Computed values

1. cubic ScZrRu2 [Fm-3m, cubic]: r²SCAN product of λ and the phonons' mean square energy in r2SCAN, with any correction for spin-orbit coupling 67 meV², logarithmic mean energy of the phonons that couple in r2SCAN, with any correction for spin-orbit coupling 18.8 meV
2. ThCr2Si2-type ScCo2Si2: r²SCAN product of λ and the phonons' mean square energy in r2SCAN, with any correction for spin-orbit coupling 210 meV², logarithmic mean energy of the phonons that couple 26.9 meV
3. tetragonal NbZn2Ga [P4/mmm, tetragonal]: r²SCAN product of λ and the phonons' mean square energy in r2SCAN, with any correction for spin-orbit coupling 75 meV², logarithmic mean energy of the phonons that couple 21.1 meV
4. rhombohedral Pt3Te8 [R-3, rhombohedral]: Eliashberg theory (on r2SCAN's linear response, with PBEsol's spin-orbit correction) product of λ and the phonons' mean square energy in r2SCAN, with any correction for spin-orbit coupling 56 meV², logarithmic mean energy of the phonons that couple in r2SCAN, with any correction for spin-orbit coupling 8.9 meV
5. fcc iridium [Fm-3m, cubic]: Eliashberg theory (on r2SCAN's linear response, with PBEsol's spin-orbit correction) product of λ and the phonons' mean square energy in r2SCAN, with any correction for spin-orbit coupling 147 meV², logarithmic mean energy of the phonons that couple 17.9 meV
6. Sc3SiSe2 [C2/c]: r²SCAN product of λ and the phonons' mean square energy in r2SCAN, with any correction for spin-orbit coupling 147 meV², logarithmic mean energy of the phonons that couple in r2SCAN, with any correction for spin-orbit coupling 22.9 meV
7. orthorhombic ScGe (scandium monogermanide) [Cmcm, orthorhombic]: r²SCAN product of λ and the phonons' mean square energy in r2SCAN, with any correction for spin-orbit coupling 141 meV², logarithmic mean energy of the phonons that couple 19.9 meV
8. IrPt [R-3m]: Eliashberg theory (on r2SCAN's linear response, with PBEsol's spin-orbit correction) product of λ and the phonons' mean square energy in r2SCAN, with any correction for spin-orbit coupling 120 meV², logarithmic mean energy of the phonons that couple 14.1 meV
9. tetragonal YMo2Al4 [I4/mmm, tetragonal]: r²SCAN product of λ and the phonons' mean square energy in r2SCAN, with any correction for spin-orbit coupling 182 meV², logarithmic mean energy of the phonons that couple in r2SCAN, with any correction for spin-orbit coupling 23.0 meV, depairing current density without defects 0.00 MA/cm²
10. cubic RbPt4Sn12 [Im-3, cubic]: Eliashberg theory (on r2SCAN's linear response, with PBEsol's spin-orbit correction) product of λ and the phonons' mean square energy in r2SCAN, with any correction for spin-orbit coupling 64 meV², logarithmic mean energy of the phonons that couple in r2SCAN, with any correction for spin-orbit coupling 8.8 meV
11. MgZr2Ga2 [P4/mbm]: r²SCAN product of λ and the phonons' mean square energy in r2SCAN, with any correction for spin-orbit coupling 104 meV², logarithmic mean energy of the phonons that couple in r2SCAN, with any correction for spin-orbit coupling 16.0 meV, depairing current density without defects 0.00 MA/cm²
12. hexagonal Zr6NiBi2 [P-62m, hexagonal]: Eliashberg theory (on r2SCAN's linear response, with PBEsol's spin-orbit correction) product of λ and the phonons' mean square energy in r2SCAN, with any correction for spin-orbit coupling 123 meV², logarithmic mean energy of the phonons that couple in r2SCAN, with any correction for spin-orbit coupling 14.1 meV
13. tetragonal Sc2Rh5ZnB2 [P4/mbm, tetragonal]: r²SCAN product of λ and the phonons' mean square energy in r2SCAN, with any correction for spin-orbit coupling 276 meV², logarithmic mean energy of the phonons that couple 19.6 meV
14. orthorhombic TaPt2 [Immm, orthorhombic]: Eliashberg theory (on r2SCAN's linear response, with PBEsol's spin-orbit correction) product of λ and the phonons' mean square energy in r2SCAN, with any correction for spin-orbit coupling 99 meV², logarithmic mean energy of the phonons that couple 12.9 meV
15. monoclinic Sc4Te4Se [C2/m, monoclinic]: Eliashberg theory (on r2SCAN's linear response, with PBEsol's spin-orbit correction) product of λ and the phonons' mean square energy in r2SCAN, with any correction for spin-orbit coupling 110 meV², logarithmic mean energy of the phonons that couple in r2SCAN, with any correction for spin-orbit coupling 14.5 meV
16. cubic Ba3BiO [Pm-3m, cubic]: Eliashberg theory (on r2SCAN's linear response, with PBEsol's spin-orbit correction) product of λ and the phonons' mean square energy in r2SCAN, with any correction for spin-orbit coupling 69 meV², logarithmic mean energy of the phonons that couple in r2SCAN, with any correction for spin-orbit coupling 9.6 meV